gaseous WO2Br, name: bromodioxotungsten by binary-encounter-Bethe (BEB) theory on G0W0 levels//ωB97X-D3(BJ) (remark: not checked against measurements) -> peak value of the total electron ionisation cross-section Q_ion 11.3 Å², energy of the electron-impact ionisation cross-section maximum 80 eV
Cu in Fm-3m, solute Co on the (100) surface, unreconstructed, with the step along [011], on the vicinal (9 -1 1) surface with terraces 11.4 Å wide, one Co per 7.6 Å of step by DFT-PBEsol (remark: the same calculation in r2SCAN+rVV10 missed its lab check) -> step-edge binding energy Eb (most favourable terrace site to most favourable step site, positive for attraction to the step) 0.20 eV, change in step energy per unit length on moving Co from the terrace to the step -26 meV/Å, base-10 logarithm of the occupation of the most favourable step site relative to the most favourable terrace site (dilute Boltzmann approximation, 25 °C) 3.3, base-10 logarithm of the occupation of the most favourable step site relative to the most favourable terrace site (dilute Boltzmann approximation, 200 °C) 2.1, base-10 logarithm of the occupation of the most favourable step site relative to the most favourable terrace site (dilute Boltzmann approximation, 400 °C) 1.5
a-Si3N4 (NH2 areal density = 4.3 nm⁻², NH areal density = 4.3 nm⁻²), etch step (*N)2(*NH)Si(NH2) + HF(g) + HF(g) → (*N)2(*NH)SiF + HF(g) + NH3(g) (HF replacing NH2, with a second HF as the proton's relay), initial coordination shell of the reacting Si: 4 N at 1.71, 1.71, 1.81 and 1.85 Å, scissile bond 1.71 Å, supercell area 1.16 nm² by HSE06-D3(BJ)//r2SCAN+rVV10 (remark: its edge-sharing tetrahedra may be unusually reactive; one patch of a glass that a learned potential made; one site of one small amorphous model; the surface is metastable, as it has a lower form) -> calculated electronic gap of the thin product slab (surface states included, no gas-phase products present) 4.54 eV, top of the slab's occupied states relative to vacuum at the end of the step, with any evolved gas removed -5.39 eV, lowest unoccupied orbital energy ε_LUMO of the slab relative to E_vac (post-step, any volatile product removed) -0.85 eV
an O vacancy near the interface of amorphous Al2O3 on monolayer MoS2, 1.5 Å into the amorphous Al2O3 from interface 1, at a site bonded to 3 Al by HSE06+D3(BJ) (remark: one site in one model) -> total spin magnetic moment (q = +2) 0.00 μB, shortest Al···Al separation across the vacancy, charge state +2 3.23 Å
3C-SiC, Co incorporated on the Si sublattice, 3C polytype, charge -1, spin 2, about D2d symmetry, nucleus: Si with 4 C at 1.88 to 1.89 Å, 6.16 Å from the atom with the most spin, mean of 4 alike by r2SCAN on HSE06 geometries (remark: the isotropic part lacks core polarization) -> A_iso(²⁹Si) -0.59 MHz, b(²⁹Si) (A∥ = a + 2b) -0.17 MHz
the aqueous cleavage of the Si-O bond of Si(OSiH3)3-OH (a cluster model of SiO2) by water (helped by NH4⁺), 3 further explicit waters, etchant at 1 mol/L, associative path by LC-ωPBE-D3(BJ)/SMD//B3LYP-D4 (remark: this method missed its lab check) -> ΔG‡(25 °C, largest rise from reactants or any earlier minimum) 88.4 kJ/mol, common logarithm of the transition-state theory (TST) rate per bond per second in 1 molar etchant at 25 °C -2.7
gaseous RuO(CH3O)F3 by ωB97M-V//ωB97X-D3(BJ) -> 2S+1 (ground state) 1
(110) face of GaSb with no preadsorbed species, etch step *Ga + *SbH2 + HBr(g) → *Ga-Br + SbH3(g) (HBr turning SbH2 into SbH3; once the site has reacted with 2 HBr), computational cell spanning 1.58 nm² in the surface plane by r2SCAN+rVV10 (remark: not checked against measurements; a better way to the gas may need less) -> desorption energy E_des of the volatile product 0.76 eV